{"formula": "Sn₃Se₄S₂", "case": "atomically thin sheet, in-plane uniaxial ε = +1%, ⊥ shortest lattice translation", "xc": "r2SCAN", "lateral strain ε_lat (in-plane) [%]": -0.253}
{"formula": "Ti₂CO₂", "sg": "No. 119", "case": "under 9 GPa pressure", "xc": "PBEsol", "remark": "without LO-TO splitting", "ω_max(Γ) [1/cm]": 739}
{"formula": "LuPtIn₂", "sg": "No. 123", "xc": "PBEsol", "volume per atom [A^3/atom]": 20.3}
{"formula": "In₂GaAs₂Sb", "sg": "No. 164", "case": "(0001) in-plane biaxial strain of -0.8%", "xc": "optB88-vdW", "DOS near E_F (about ±0.2 eV) [states/eV per atom]": 0.497}